First-principles data

aqueous conversion of [Ge(H2O)4]²⁺ (distorted seesaw, singlet) to [Ge(H2O)3]²⁺ (trigonal pyramidal, singlet), equation balanced using liquid H2O by PBE0-D3(BJ)/SMD//B3LYP-D4 with no outer waters (remark: not checked against measurements) => standard Gibbs free energy change at 25 °C 8.3 kJ/mol
aqueous conversion of [Zn(C5H5N)(H2O)5]²⁺ (octahedral, singlet, ligand bound by 1 ring N) to [Zn(C5H5N)(H2O)4]²⁺ (trigonal bipyramidal, singlet, ligand bound by 1 ring N), balanced by liquid water; ligand, in any protonation state: pyridine by r2SCAN-D4/SMD//B3LYP-D4 with no outer waters (remark: not checked against measurements) => standard Gibbs free energy change at 25 °C 8.6 kJ/mol
aqueous conversion of [AsO2(HO2)(OH)]⁻ (tetrahedral, singlet, ligand bound by 1 O, protonated at O) to [AsO(HO2)(OH)3]⁻ (trigonal bipyramidal, singlet, ligand bound by 1 O, protonated at O), balanced by liquid water; ligand, in any protonation state: peroxide by PBE0-D3(BJ)/SMD//B3LYP-D4 with no outer waters (remark: not checked against measurements) => standard Gibbs free energy change at 25 °C 28.6 kJ/mol
aqueous conversion of [Zr(C2H5O2)(OH)3(H2O)] (distorted octahedral, singlet, ligand bound by 1 alcohol O and 1 alcohol OH, protonated at coordinated alcohol O) to [Zr(C2H5O2)(OH)3(H2O)2] (octahedral, singlet, ligand bound by 1 alcohol O, protonated at alcohol O), balanced by liquid water; ligand, in any protonation state: ethylene glycol by ωB97M-V/SMD//B3LYP-D4 with no outer waters (remark: not checked against measurements) => standard Gibbs free energy change at 25 °C 13.4 kJ/mol
aqueous-phase transformation of the distorted octahedral complex [Ce(OH)₄(H₂O)₂] into the trigonal bipyramidal complex [Ce(OH)₄(H₂O)] (both singlets), equation balanced using liquid H2O by r2SCAN-D4/SMD//B3LYP-D4 with no outer waters (remark: not checked against measurements) => standard Gibbs free energy change at 25 °C 10.3 kJ/mol
aqueous conversion of [Ce(C2O4)2(H2O)4]⁻ (dodecahedral, doublet, ligand bound by 4 carboxyl O) to [Ce(C2O4)2(H2O)2]⁻ (trigonal prismatic, doublet, ligand bound by 4 carboxyl O), balanced by liquid water; ligand, in any protonation state: oxalate by ωB97M-V/SMD//B3LYP-D4 with no outer waters (remark: not checked against measurements) => standard Gibbs free energy change at 25 °C 10.1 kJ/mol
aqueous conversion of [In(C9H6NO)(H2O)4]²⁺ (octahedral, singlet, ligand bound by 1 phenolic O and 1 ring N) to [In(C9H6NO)(H2O)5]²⁺ (pentagonal bipyramidal, singlet, ligand bound by 1 phenolic O and 1 ring N), balanced by liquid water; ligand, in any protonation state: 8-hydroxyquinolinate by ωB97M-V/SMD//B3LYP-D4 with 12 explicit outer waters and a learned potential's vibrations (remark: not checked against measurements; unsure by about 10 kJ/mol) => standard Gibbs free energy change at 25 °C 34.0 kJ/mol
aqueous conversion of [Sb(C5H7O2)(OH)2] (seesaw, singlet, ligand bound by 2 carbonyl O) to [Sb(C5H7O2)(OH)2(H2O)] (square pyramidal, singlet, ligand bound by 2 carbonyl O), balanced by liquid water; ligand, in any protonation state: acetylacetonate by ωB97M-V/SMD//B3LYP-D4 with no outer waters (remark: not checked against measurements) => standard Gibbs free energy change at 25 °C 13.9 kJ/mol
aqueous conversion of [Ga(C2H5O7P2)(OH)(H2O)2]⁻ (trigonal bipyramidal, singlet, ligand bound by 2 phosphoryl O, protonated at alcohol O and phosphoryl O) to [Ga(C2H6O7P2)(OH)2(H2O)]⁻ (trigonal bipyramidal, singlet, ligand bound by 2 phosphoryl O, protonated at alcohol O and phosphoryl O ×2), balanced by liquid water; ligand, in any protonation state: 1-hydroxyethane-1,1-diphosphonate by r2SCAN-D4/SMD//B3LYP-D4 with no outer waters (remark: not checked against measurements) => standard Gibbs free energy change at 25 °C 6.7 kJ/mol
aqueous conversion of [Ge(C2H4NO2)(OH)3(H2O)] (octahedral, singlet, ligand bound by 1 amine N and 1 carboxyl O) to [Ge(C2H4NO2)(OH)3] (trigonal bipyramidal, singlet, ligand bound by 1 amine N and 1 carboxyl O), balanced by liquid water; ligand, in any protonation state: glycinate by ωB97M-V/SMD//B3LYP-D4 with 12 explicit outer waters and a learned potential's vibrations (remark: not checked against measurements; unsure by about 10 kJ/mol) => standard Gibbs free energy change at 25 °C 13.0 kJ/mol
the aqueous conversion of [MoO2(C6H5O3)(OH)(H2O)] (distorted octahedral, singlet, ligand bound by 1 carbonyl O and 1 phenolic O) to [MoO2(C6H5O3)(OH)] (trigonal bipyramidal, singlet, ligand bound by 1 carbonyl O and 1 phenolic O), balanced by liquid water; ligand, in any protonation state: maltolate by LC-ωPBE-D3(BJ)/SMD//B3LYP-D4 with no outer waters (remark: not checked against measurements) => standard Gibbs free energy change at 25 °C 0.4 kJ/mol
aqueous conversion of [Cu(C2H3O2)(H2O)5]⁺ (octahedral, doublet, ligand bound by 1 carboxyl O) to [Cu(C2H3O2)(H2O)4]⁺ (square pyramidal, doublet, ligand bound by 1 carboxyl O), balanced by liquid water; ligand, in any protonation state: acetate by r2SCAN-D4/SMD//B3LYP-D4 with no outer waters (remark: not checked against measurements) => standard Gibbs free energy change at 25 °C -0.4 kJ/mol